First-principles data

[PBEsol] tetragonal LuScAl2O6 in I-42m, on the lattice of LaScAl2O6: average nearest-neighbor distance = 1.967 angstrom, mean distance d_avg of the 20 nearest atoms from the Lu site = 2.863 angstrom
[PBEsol] CdTiCl6, 2D sheet, +2.4% biaxial strain in its plane: average nearest-neighbor distance = 2.383 angstrom, thickness between the outermost atoms = 2.760 angstrom, smallest first-neighbour distance of cadmium = 2.621 angstrom, first-shell Cd bond distance (max.) = 2.621 angstrom
[PBE] hexagonal Co2AgCu in P-6m2, on the lattice of Co2AgAl: average nearest-neighbor distance = 2.558 angstrom, mean distance d_avg of the 12 nearest atoms from the Cu site = 2.610 angstrom
[r2SCAN] LaCu2Si2 in I4/mmm, +4.5% uniaxial strain along [110], other dimensions held: average nearest-neighbor distance = 2.603 angstrom, smallest first-neighbour distance of lanthanum = 3.178 angstrom, first-shell La bond distance (max.) = 3.300 angstrom